[r2SCAN meta-GGA] Ni2Pd8Ga in #12: net magnetic moment μ = 0.32 Bohr magnetons per atom
[TM] alpha-germanium selenide in #62, uniaxially strained by +1.5% along [010], zero transverse strain (remark: doubtful): hole effective mass m_h* harmonically averaged over directions = 1.411 m0
[MACE-MPA-0 (machine-learned potential)] CuIn2PtO6 in #146: formation energy = -1.15 eV per atom
[DFT (PBEsol)] Ti3Ir in #123: formation energy = -0.53 eV per atom
[HSEsol] Y2Co5P2 in #123: density of states N(E) averaged over approximately E_F ± 0.2 eV = 0.341 states/eV per atom, spin polarization near the Fermi level = -64.64 %, largest single-site spin moment (m_max) = 1.751 μB
[rev-vdW-DF2] HfNbPt2S8 in #10: cell volume per atom = 19.9 Å^3/atom
[r2SCAN meta-GGA] LuInSn2 in #129: formation energy = -0.34 eV per atom
[r2SCAN meta-GGA] KLaSn2O6 in #123: electron band mass = 0.24 m0
[TM] WMo2CrC4 in Pmm2, Pmm2 order with 67% unlike pairs (remark: doubtful: it includes the strain energy of another functional's geometry): energy per atom referenced to the Pmm2-ordered phase with 44% unlike pairs = 6.342 meV atom⁻¹
[PBEsol0] Ba2TiO3F2 in #129: theoretical smallest direct gap = 5.246 eV
[rVV10] Hf3Fe4Al in #166: formation energy = -0.35 eV per atom
[B1WC] Hf2FePdP2 in #115: cell volume per atom = 15.9 Å^3/atom
[DFT (PBEsol)] La2GaTe in #166: elastic stiffness constant C13 = 47.89 GPa, elastic stiffness constant C33 = 82.47 GPa, elastic stiffness constant C44 = 45.91 GPa, VRH Poisson's ratio = 0.326, polycrystalline longitudinal sound velocity = 3.650 km/s, polycrystalline transverse sound velocity = 1.856 km/s
[DFT (PBEsol)] LaCoAl4 in Cmcm: formation energy = -0.49 eV per atom
[HSE06+D3] C3H9ClSi in #11, at 2 gigapascals: theoretical band gap = 7.67 eV
[r2SCAN+rVV10] CeNiCd in #189: density of states N(E) averaged over approximately E_F ± 0.2 eV = 1.368 states/eV per atom
[HSE06+D3] C12H10Cl2HgN2O4 in #2, biaxially strained by -4.5% in the (001) plane, cell otherwise fixed: electron band mass = 4.39 m0
[r2SCAN meta-GGA] Ga2Al2N3P in #8: formation energy = -0.79 eV per atom
[DFT (PBEsol)] CdSnO3 in R-3c, -2% biaxial strain in the (0001) plane: threshold energy for strong absorption (10 per micrometer) = 2.994 eV, R at 589 nm = 17.29 %, refractive index at 589 nm = 2.400, k (589 nm) = 0.217, refractive index at 193 nm = 2.071, k (193 nm) = 0.979
[PET-MAD-S 1.6+D3(BJ) (machine-learned potential)] In4Ga2Se5S in #156: Voigt–Reuss–Hill shear modulus = 17.25 GPa, Hill-averaged Young's modulus = 43.70 GPa, elastic stiffness constant C11 = 78.80 GPa, elastic stiffness constant C12 = 24.17 GPa, elastic stiffness constant C13 = 12.56 GPa, elastic stiffness constant C33 = 41.68 GPa
[AM05] Cu6Pb in #166: density of states N(E) averaged over approximately E_F ± 0.2 eV = 0.305 states/eV per atom
[r2SCAN+D3(BJ)] C18H12N2O2 in #5, at 6 gigapascals (remark: doubtful: two programs disagree under rVV10): b = 7.831 Å
[rVV10] C5H8BrIN2OSe in #2 (remark: without LO-TO splitting): highest phonon wavenumber at q = 0 (without LO–TO splitting) = 3281 cm^-1
[MS-PBEl] TaIr2Al5 in #139: formation energy = -0.61 eV per atom